DFT results

1. V_O defect in amorphous InGaZnO4 generated with a cooling rate of 270 K/ps, 168-atom supercell, sample 6, EF at the CBM, referenced to ½O2: r²SCAN (remark: a learned potential made the glass; not checked against measurements) formation energy at the most stable site in charge state +2 1.89 eV, formation energy at the most stable site in charge state 0 2.56 eV